Crystal & Symmetry & System & Functional & Calculated band gap [eV] \\
\hline
TlAuI$_6$ & C2/m & (100) surface plane, 14.4 Å film & LDA & 0.0 \\
ScNiC$_2$ & - & (100)-oriented slab, about 8 Å thick, with Cu for the outermost Ni & r²SCAN & 0.0 \\